Simulation summary

DFT-r2SCAN run on C1 Ge1 Si2 in #8 finished: average DOS within approximately ±0.4 eV of the Fermi level = 0.047 states/eV per atom, maximum zone-centre vibrational frequency of the computational cell = 801.3 cm-1
MS2 run on Al2 Ga1 Zr1 in #69 finished: average DOS within approximately ±0.4 eV of the Fermi level = 0.331 states/eV per atom
DFT-HSE06 run on Ag4Ni in Fmmm finished: average DOS within approximately ±0.4 eV of the Fermi level = 0.339 states/eV per atom
DFT-PBEsol run on Al2 Fe2 In1 Mn1 in #139 finished: average DOS within approximately ±0.4 eV of the Fermi level = 1.009 states/eV per atom, DOS spin polarization near E_F = -53.20 %, Voigt–Reuss–Hill shear modulus = 57.39 GPa, E_Hill = 150.1 GPa, maximum zone-centre vibrational frequency of the computational cell = 376.3 cm-1, largest single-site spin moment (m_max) = 2.694 Bohr magnetons
DFT-PBEsol run on Ba1 Mg1 N4 in #5 finished: average DOS within approximately ±0.4 eV of the Fermi level = 0.519 states/eV per atom, maximum zone-centre vibrational frequency of the computational cell = 1569 cm-1
SOGGA11 run on RuCoGa2 in C2/m finished: average DOS within approximately ±0.4 eV of the Fermi level = 0.784 states/eV per atom
HSEsol run on Mo2 Nb1 Si8 W1 in #47 finished: average DOS within approximately ±0.4 eV of the Fermi level = 0.177 states/eV per atom
rVV10 run on B1 Ga1 Ti1 in #187 finished: average DOS within approximately ±0.4 eV of the Fermi level = 0.235 states/eV per atom
DFT-PBEsol run on Ta2TiCo9 in P-3m1, +3% biaxial strain in the (0001) plane finished: average DOS within approximately ±0.4 eV of the Fermi level = 1.306 states/eV per atom, E_strained − E_unstrained = 33.53 meV atom⁻¹, average in-plane stress (tensile positive) = 14.62 GPa
DFT-HSE06 run on Cr1 Cu3 Se4 in #215 finished: average DOS within approximately ±0.4 eV of the Fermi level = 0.320 states/eV per atom, DOS spin polarization near E_F = 67.71 %, largest single-site spin moment (m_max) = 2.455 Bohr magnetons
DFT-r2SCAN run on Al1 Ca3 Ga2 La3 Si3 in #5 finished: average DOS within approximately ±0.4 eV of the Fermi level = 0.476 states/eV per atom
r²SCAN-L run on Al1 Au1 Pd1 Zr1 in #44 finished: average DOS within approximately ±0.4 eV of the Fermi level = 0.456 states/eV per atom